Calculated properties

PBEsol + Landauer transport predicts that W at the (21-31) twin boundary in hcp Ru (substituting for Ru, 1.07 solute atoms per nm²) (remark: the same calculation in r2SCAN missed its lab check on pure metals' clean boundaries; may not be converged) has an impurity-induced excess boundary resistance (resistance × area) of 0.022 fΩ m², an AR of 0.789 fΩ m², an average reflection probability R of 54.4 % and an area-normalised Landauer conductance, G/A of 0.6892 ×10¹⁵ S/m².
PBEsol + Landauer transport gives a Σ19 (116)[1-10] symmetric tilt bicrystal of bcc Mo with Ta at the grain boundary (substitutional solute on the Mo site, 3.27 atoms nm⁻²) (remark: the same calculation in r2SCAN missed its lab check on pure metals' clean boundaries; may not be converged) an impurity-induced excess boundary resistance (resistance × area) of -0.126 fΩ m², an AR of 0.694 fΩ m², an average reflection probability R of 46.9 % and an area-normalised Landauer conductance, G/A of 0.6763 ×10¹⁵ S/m².
LAK + Landauer transport predicts that Ag at the Σ9 (221)[1-10] symmetric tilt grain boundary in fcc Cu (substitutional solute on the Cu site, 1.3 atoms nm⁻²) (remark: the same calculation in r2SCAN missed its lab check on pure metals' clean boundaries; may not be converged) has an impurity-induced excess boundary resistance (resistance × area) of 0.007 fΩ m², an AR of 0.261 fΩ m², an average reflection probability R of 22.9 % and an area-normalised Landauer conductance, G/A of 0.8772 ×10¹⁵ S/m².